Q: What does PBEsol give for AgAu5S2F4 [C2/m, #12]?
A: The average nearest-neighbor distance around Ag (CN = 2) is 2.435 Å and the average nearest-neighbor distance around Au (CN = 2) is 2.239 Å.

Task: estimate the HSE06 result for Rb2CuAgZn2Se4 [C2/m, #12].
Answer: average nearest-neighbor distance around Ag (CN = 2) 2.494 Å and average nearest-neighbor distance around Cu (CN = 2) 2.278 Å

Task: estimate the r2SCAN result for Cs2KRbAgAuP2 [P1, #1].
Answer: average nearest-neighbor distance around Ag (CN = 2) 2.446 Å